Calculated properties

1. gaseous SnMe3(acac), name: (acetylacetonato)trimethyltin: binary-encounter-Bethe (BEB) theory on G0W0 levels//ωB97X-D3(BJ) (remark: not checked against measurements) electron-impact TICS at 70 eV 30.0 Å², electron-impact TICS at 100 eV 29.2 Å², electron-impact TICS at 200 eV 23.1 Å², electron-impact TICS at 500 eV 13.5 Å², electron-impact TICS at 1000 eV 8.18 Å²
2. gaseous CH2(SiMe3)2, name: bis(trimethylsilyl)methane: binary-encounter-Bethe (BEB) theory on G0W0 levels//ωB97X-D3(BJ) (remark: not checked against measurements) electron-impact TICS at 70 eV 29.6 Å², electron-impact TICS at 100 eV 28.2 Å², electron-impact TICS at 200 eV 21.7 Å², electron-impact TICS at 500 eV 12.4 Å², electron-impact TICS at 1000 eV 7.44 Å²
3. gaseous C6H5F, name: fluorobenzene: binary-encounter-Bethe (BEB) theory on G0W0 levels//ωB97X-D3(BJ) (remark: not checked against measurements) electron-impact TICS at 70 eV 14.2 Å², electron-impact TICS at 100 eV 14.0 Å², electron-impact TICS at 200 eV 11.4 Å², electron-impact TICS at 500 eV 6.83 Å², electron-impact TICS at 1000 eV 4.18 Å²
4. gaseous IrO2H2, name: dihydridodioxoiridium: binary-encounter-Bethe (BEB) theory on G0W0 levels//ωB97X-D3(BJ) (remark: not checked against measurements) electron-impact TICS at 70 eV 9.04 Å², electron-impact TICS at 100 eV 9.14 Å², electron-impact TICS at 200 eV 7.73 Å², electron-impact TICS at 500 eV 4.79 Å², electron-impact TICS at 1000 eV 2.97 Å²
5. gaseous BMe3(PMe3), name: trimethyl(trimethylphosphine)boron: binary-encounter-Bethe (BEB) theory on Hartree-Fock orbitals with an ωB97M-V threshold (remark: not checked against measurements) electron-impact TICS at 70 eV 23.3 Å², electron-impact TICS at 100 eV 22.5 Å², electron-impact TICS at 200 eV 17.5 Å², electron-impact TICS at 500 eV 10.1 Å², electron-impact TICS at 1000 eV 6.07 Å²
6. gaseous GaS, name: gallium monosulfide: binary-encounter-Bethe (BEB) theory on G0W0 levels//ωB97X-D3(BJ) (remark: not checked against measurements) electron-impact TICS at 70 eV 7.72 Å², electron-impact TICS at 100 eV 7.20 Å², electron-impact TICS at 200 eV 5.54 Å², electron-impact TICS at 500 eV 3.33 Å², electron-impact TICS at 1000 eV 2.08 Å²
7. gaseous SeH(NEt2), name: (diethylamido)hydridoselenium: binary-encounter-Bethe (BEB) theory on G0W0 levels//ωB97X-D3(BJ) (remark: not checked against measurements) electron-impact TICS at 70 eV 19.2 Å², electron-impact TICS at 100 eV 18.4 Å², electron-impact TICS at 200 eV 14.2 Å², electron-impact TICS at 500 eV 8.20 Å², electron-impact TICS at 1000 eV 4.93 Å²
8. gaseous AsHF, name: fluorohydridoarsenic: binary-encounter-Bethe (BEB) theory on G0W0 levels//ωB97X-D3(BJ) (remark: not checked against measurements) electron-impact TICS at 70 eV 5.19 Å², electron-impact TICS at 100 eV 5.10 Å², electron-impact TICS at 200 eV 4.13 Å², electron-impact TICS at 500 eV 2.48 Å², electron-impact TICS at 1000 eV 1.52 Å²
9. gaseous SiH(vinyl), name: hydrido(vinyl)silicon: binary-encounter-Bethe (BEB) theory on G0W0 levels//ωB97X-D3(BJ) (remark: not checked against measurements) electron-impact TICS at 70 eV 9.55 Å², electron-impact TICS at 100 eV 8.93 Å², electron-impact TICS at 200 eV 6.71 Å², electron-impact TICS at 500 eV 3.77 Å², electron-impact TICS at 1000 eV 2.25 Å²
10. gaseous RhOBr2, name: dibromooxorhodium: binary-encounter-Bethe (BEB) theory on G0W0 levels//ωB97X-D3(BJ) (remark: not checked against measurements) electron-impact TICS at 70 eV 14.7 Å², electron-impact TICS at 100 eV 14.3 Å², electron-impact TICS at 200 eV 11.4 Å², electron-impact TICS at 500 eV 6.76 Å², electron-impact TICS at 1000 eV 4.11 Å²
11. gaseous RhI(CO)2, name: dicarbonyliodorhodium: binary-encounter-Bethe (BEB) theory on G0W0 levels//ωB97X-D3(BJ) (remark: not checked against measurements) electron-impact TICS at 70 eV 17.2 Å², electron-impact TICS at 100 eV 16.7 Å², electron-impact TICS at 200 eV 13.5 Å², electron-impact TICS at 500 eV 8.05 Å², electron-impact TICS at 1000 eV 4.92 Å²
12. gaseous HNEtMe, name: ethylmethylamine: binary-encounter-Bethe (BEB) theory on G0W0 levels//ωB97X-D3(BJ) (remark: not checked against measurements) electron-impact TICS at 70 eV 11.7 Å², electron-impact TICS at 100 eV 11.4 Å², electron-impact TICS at 200 eV 9.05 Å², electron-impact TICS at 500 eV 5.29 Å², electron-impact TICS at 1000 eV 3.20 Å²
13. gaseous Rh(SiH3)(CO)3, name: tricarbonyl(silyl)rhodium: binary-encounter-Bethe (BEB) theory on G0W0 levels//ωB97X-D3(BJ) (remark: not checked against measurements) electron-impact TICS at 70 eV 19.5 Å², electron-impact TICS at 100 eV 19.3 Å², electron-impact TICS at 200 eV 15.9 Å², electron-impact TICS at 500 eV 9.63 Å², electron-impact TICS at 1000 eV 5.91 Å²
14. gaseous SnH3(SH), name: trihydrido(sulfanyl)tin: binary-encounter-Bethe (BEB) theory on G0W0 levels//ωB97X-D3(BJ) (remark: not checked against measurements) electron-impact TICS at 70 eV 9.67 Å², electron-impact TICS at 100 eV 8.87 Å², electron-impact TICS at 200 eV 6.46 Å², electron-impact TICS at 500 eV 3.54 Å², electron-impact TICS at 1000 eV 2.08 Å²
15. gaseous MnS2, name: manganese disulfide: binary-encounter-Bethe (BEB) theory on G0W0 levels//ωB97X-D3(BJ) (remark: not checked against measurements; spin-contaminated) electron-impact TICS at 70 eV 11.4 Å², electron-impact TICS at 100 eV 10.8 Å², electron-impact TICS at 200 eV 8.45 Å², electron-impact TICS at 500 eV 4.98 Å², electron-impact TICS at 1000 eV 3.04 Å²
16. gaseous Ta(SiCl3)Cl4, name: tetrachloro(trichlorosilyl)tantalum: binary-encounter-Bethe (BEB) theory on G0W0 levels//ωB97X-D3(BJ) (remark: not checked against measurements) electron-impact TICS at 70 eV 30.8 Å², electron-impact TICS at 100 eV 29.4 Å², electron-impact TICS at 200 eV 22.6 Å², electron-impact TICS at 500 eV 12.9 Å², electron-impact TICS at 1000 eV 7.71 Å²